Simulation summary

PET-OMat-S (machine-learned potential) predicts that cubic HfO2 (space group Fm-3m) has a bulk modulus of 247 GPa. Experiment gives HfO2 (PbCl2 type, Pnma) a bulk modulus of 340 GPa. r2SCAN meta-GGA predicts that SnAl₂Rh₂ (space group P-3m1) has a bulk modulus of 158 GPa. PET-OMAD-S (machine-learned potential) predicts that HgSn₂Cd₂Te₅ (space group P-1) (P-1 ordering, 56% unlike pairs) has a bulk modulus of 50 GPa. MACE-MPA-0+D3(BJ) (machine-learned potential) gives Mg₄CsSbP₂ (space group P4/mmm) a bulk modulus of 29 GPa. PET-MAD-S 1.6 (machine-learned potential) predicts that In₃AgSb₂Te₂ (space group P-4m2) has a bulk modulus of 42 GPa. PET-OMat-S (machine-learned potential) gives FeSb2O6 (space group P-31m) a bulk modulus of 114 GPa. MACE-MPA-0 (machine-learned potential) predicts that Cd₃SSeTe (space group Imm2) has a bulk modulus of 41 GPa. PET-MAD-S 1.6 (machine-learned potential) gives Ba6CdAu (space group I4/mmm) a bulk modulus of 13 GPa.